| Compound | Space group | System | Functional | Result |
|---|---|---|---|---|
| β-CrO4P | - | - | r2SCAN+U | percent change of axes for 1 percent of volume (a) 0.09; percent change of axes for 1 percent of volume (b) 0.43; percent change of axes for 1 percent of volume (c) 0.49 |
| GdBiO4 | P21/c | at 300 K | r2SCAN | lattice thermal conductivity (a) 2.2 W/(m K); lattice thermal conductivity (b) 3.4 W/(m K); lattice thermal conductivity (c) 3.7 W/(m K) |
| GeLiNd | #189 | - | HSE06 | undoped carriers of each sign (300 K) 6.4e+18 per cm³; undoped carriers of each sign (600 K) 2.7e+19 per cm³; undoped carriers of each sign (900 K) 6.8e+19 per cm³ |
| half-Heusler ScPtSb | F-43m | - | r2SCAN | elastic constant (C11) 191 GPa; elastic constant (C12) 91.1 GPa; elastic constant (C44) 68.5 GPa |
| two-layer pseudowollastonite (CaO3Si) | - | CB electrons | HSE06 + spin-orbit coupling | highest power factor over relaxation time (300 K) 2.9 ×10¹⁰ W/(m K² s); highest power factor over relaxation time (600 K) 7.9 ×10¹⁰ W/(m K² s); highest power factor over relaxation time (900 K) 14 ×10¹⁰ W/(m K² s) |
| BrI3Pb3S | #11 | - | r2SCAN+rVV10 and r2SCAN | electron Frohlich coupling 2.28; electron polaron binding 34 meV; electron polaron mass 0.72 m_e; hole Frohlich coupling 3.38; hole polaron binding 52 meV; hole polaron mass 2.2 m_e |
| Ba2O6PdTi | #225 | CB electrons | HSE06 + spin-orbit coupling | Seebeck coefficient at 900 K (doping 1e+18 per cm³) -713 μV/K; Seebeck coefficient at 900 K (doping 1e+19 per cm³) -515 μV/K; Seebeck coefficient at 900 K (doping 1e+20 per cm³) -317 μV/K; Seebeck coefficient at 900 K (doping 1e+21 per cm³) -124 μV/K |
| BaNd2O4 | #62 | T/K = 300 | r2SCAN | frequency below which heat is carried (50%) 51 cm-1; frequency below which heat is carried (90%) 133 cm-1 |